Calculated properties

crystal & case & functional & remark & result \\
\hline
bare zinc-blende ZnS(110) & Si atom (bonded to N and 3 C) of intact adsorbed SiMe3(NMe2), surface coverage 0.82 nm⁻² & PBEsol ΔSCF on r2SCAN+rVV10 geometries & not checked against measurements & EB(Si 2p3/2) − EB(Si 2p3/2, Si bonded to N and 3 C in SiMe3(NMe2) gas) 0.43 eV \\
bare (111)-oriented rhodium surface & Si atom (in Cl2Si; bonded to 2 Cl, and to 3 Rh of the surface) of reacted SiHCl3 (split into Cl2Si (on Rh), H (on Rh) and Cl (on Rh)), surface coverage 1.01 nm⁻² & RPBE ΔSCF on r2SCAN+rVV10 geometries & not checked against measurements; other products may be lower & ΔBE(Si 2p3/2) vs. Si bonded to H and 3 Cl in SiHCl₃(g) (adsorbate-free surface work function added) -4.00 eV \\
bare α-Al₂O₃ (11̄02) substrate & Si atom (in C3H9Si; bonded to 3 C, and to O of the surface) of reacted SiMe3Cl (split into C3H9Si (on O) and Cl (on Al)), surface coverage 0.82 nm⁻² & HSE06 ΔSCF on r2SCAN+rVV10 geometries & not checked against measurements; other products may be lower & Si 2p3/2 binding energy shift relative to Si bonded to 3 C and one Cl in gas-phase SiMe3Cl -0.51 eV \\
clean (1̄11) face of HfO₂ in the monoclinic phase & Si atom (in C2H6ClSi; bonded to 2 C and Cl, and to O of the surface) of reacted SiMe2Cl2 (split into C2H6ClSi (on Hf and O) and Cl (on Hf)), surface coverage 0.76 nm⁻² & HSE06 ΔSCF on r2SCAN+rVV10 geometries & not checked against measurements; other products may be lower & core-level Si 2p3/2 binding-energy shift (relative to Si bonded to 2 C and 2 Cl in gaseous SiMe2Cl2) -0.82 eV \\
β-Si₃N₄(0001) surface with 6.0 NH₂ and 6.0 NH groups per nm² & Si atom (in Cl5H5HfN3Si2; bonded to 3 Cl and Si) of the adsorbed product of the step Hf-N-H* + Si2Cl6 → Hf-N-Si(SiCl3)Cl2* + HCl (earlier: HfCl4 binds at N-H and loses Cl as HCl, then NH3 replaces the grafted group's Cl with NH2, releasing HCl (three times); SiCl3 = trichlorosilyl), surface coverage 0.67 nm⁻² & PBEsol ΔSCF on r2SCAN+rVV10 geometries & not checked against measurements; the product may have lower forms & Si 2p3/2 CLS vs. the Si site with 3 Cl and one Si as bonded neighbors in gas-phase Si₂Cl₆ -3.24 eV \\
(111) facet of In₂O₃ in the bixbyite structure, hydroxylated to 3.4 bridging OH per nm² & Si atom (in C4H13N2Si; bonded to H and 2 N, and to O of the surface) of the adsorbed product of the step O-H* + SiH(NMe2)3 → O-SiH(NMe2)2* + HNMe2, surface coverage 0.56 nm⁻² & PBEsol ΔSCF on r2SCAN+rVV10 geometries & not checked against measurements; the product may have lower forms & Si 2p3/2 BE shift relative to Si bonded to H and 3 N in gaseous SiH(NMe2)3 -0.51 eV \\
hydroxylated (1̄11) surface of monoclinic ZrO₂ with 4.5 bridging OH groups per nm² & Si atom (bonded to 2 H and 2 N, and to O of the surface) of intact adsorbed SiH2(NEt2)2, surface coverage 0.75 nm⁻² & r2SCAN ΔSCF on r2SCAN+rVV10 geometries & not checked against measurements; a bond of the surface opens & Si 2p3/2 CLS relative to gas-phase SiH2(NEt2)2 reference (Si bonded to 2 H and 2 N) -0.40 eV; initial-state part of the Si 2p3/2 shift (relative to Si bonded to 2 H and 2 N in gaseous SiH2(NEt2)2) 1.10 eV; final-state (screening) part of the Si 2p3/2 shift (relative to Si bonded to 2 H and 2 N in gaseous SiH2(NEt2)2) -1.50 eV \\
hydroxylated wurtzite ZnO(10-10), with 3.0 terminal OH, 3.0 bridging OH and 3.0 H2O per nm² & Si atom (in C4H12NSi; bonded to 2 H and N, and to O of the surface) of the adsorbed product of the step O-H* + SiH2(NEt2)2 → O-SiH2(NEt2)* + HNEt2, coverage 0.75 per nm² & HSE06 ΔSCF on r2SCAN+rVV10 geometries & not checked against measurements; the product may have lower forms & Si 2p3/2 CLS relative to gas-phase SiH2(NEt2)2 reference (Si bonded to 2 H and 2 N) -0.63 eV \\
gaseous disilazane & Si atom (bonded to 3 H and N; one of 2 alike), in the isolated-molecule limit & CCSD(T) with a fixed core hole on r2SCAN+rVV10 geometries & - & XPS chemical shift of Si 2p3/2 vs. Si bonded to 4 H in SiH₄(g) -0.03 eV \\
Si(100)-(2×1), with one OH and one H on each dimer, and every OH on the same side of the row & Si atom (in a molecule with no bond to the surface; bonded to N and 3 C; one of 2 alike) of intact adsorbed SiMe3(NHSiMe3), coverage 0.85 per nm² & r2SCAN ΔSCF on r2SCAN+rVV10 geometries & not checked against measurements; the surface is metastable, as it has a lower form & ΔEB(Si 2p3/2) vs. gas-phase SiMe3(NHSiMe3) Si bonded to N and 3 C -0.81 eV; initial-state part of the Si 2p3/2 shift (relative to Si bonded to N and 3 C in gaseous SiMe3(NHSiMe3)) 0.28 eV; final-state (screening) part of the Si 2p3/2 shift (relative to Si bonded to N and 3 C in gaseous SiMe3(NHSiMe3)) -1.09 eV \\
bare (111)-oriented iridium surface & Si atom (in a molecule with no bond to the surface; bonded to 3 Cl and Si; one of 2 alike) of intact adsorbed Si2Cl6, surface coverage 0.98 nm⁻² & RPBE ΔSCF on r2SCAN+rVV10 geometries & not checked against measurements; at best metastable, as a reacted form is lower; a charge-transfer final state, so the main line may lie higher & EB(Si 2p3/2) + Φ(adsorbate-free surface) − EB(Si 2p3/2, Si bonded to 3 Cl and Si in Si₂Cl₆ gas) -1.09 eV \\
gaseous hydroxytrimethylsilane (SiMe3(OH)) & Si atom (bonded to O and 3 C), in the isolated-molecule limit & CCSD(T) with a fixed core hole on r2SCAN+rVV10 geometries & - & XPS chemical shift of Si 2p3/2 vs. Si bonded to 4 H in SiH₄(g) -0.63 eV \\
bare Pnma-NiSi(010) (shortest cell edge along b) & Si atom (bonded to 2 H and 2 N, and to 2 Ni of the surface) of intact adsorbed SiH2(NHtBu)2, surface coverage 0.44 nm⁻² & r2SCAN ΔSCF on r2SCAN+rVV10 geometries & not checked against measurements; the thin slab distorts; the surface is metastable, as it has a lower form & core-level Si 2p3/2 binding-energy shift (relative to Si bonded to 2 H and 2 N in gaseous SiH2(NHtBu)2, after adding the adsorbate-free surface's work function) -0.33 eV; initial-state part of the Si 2p3/2 shift (relative to Si bonded to 2 H and 2 N in gaseous SiH2(NHtBu)2, after adding the adsorbate-free surface's work function) 2.45 eV; final-state (screening) part of the Si 2p3/2 shift (relative to Si bonded to 2 H and 2 N in gaseous SiH2(NHtBu)2, after adding the adsorbate-free surface's work function) -2.78 eV \\
clean InAs(110) & Si atom (in C3H9Si; bonded to 3 C, and to As of the surface) of the adsorbed product of the step SiMe3(NMe2) → SiMe3* + NMe2*, surface coverage 0.64 nm⁻² & r2SCAN ΔSCF on r2SCAN+rVV10 geometries & not checked against measurements; the product may have lower forms & EB(Si 2p3/2) − EB(Si 2p3/2, Si bonded to N and 3 C in SiMe3(NMe2) gas) -0.90 eV; initial-state contribution to the Si 2p3/2 XPS shift relative to Si bonded to N and 3 C in the isolated SiMe3(NMe2) molecule 1.11 eV; final-state relaxation contribution to the Si 2p3/2 core-level binding-energy shift vs. gaseous SiMe3(NMe2) (Si bonded to N and 3 C) -2.01 eV \\
α-cristobalite SiO₂(101) slab with single (Q3) silanols at a coverage of 4.9 nm⁻² & Si atom (in C3H9O2Si; bonded to 2 O and C, and to O of the surface) of the adsorbed product of the step O-H* + SiMe(OMe)3 → O-SiMe(OMe)2* + MeOH, surface coverage 0.61 nm⁻² & PBEsol ΔSCF on r2SCAN+rVV10 geometries & not checked against measurements; the product may have lower forms & core-level Si 2p3/2 binding-energy shift (relative to Si bonded to 3 O and C in gaseous SiMe(OMe)3) 0.80 eV \\
bare Pd(111) & Si atom (in Cl3Si; bonded to 3 Cl, and to 3 Pd of the surface) of reacted SiCl4 (split into Cl3Si (on Pd) and Cl (on Pd)), coverage 0.95 per nm² & RPBE ΔSCF on r2SCAN+rVV10 geometries & not checked against measurements; other products may be lower & shift in Si 2p3/2 core ionisation energy (binding energy plus adsorbate-free surface work function) relative to silicon attached to 4 Cl in SiCl₄ gas -3.79 eV \\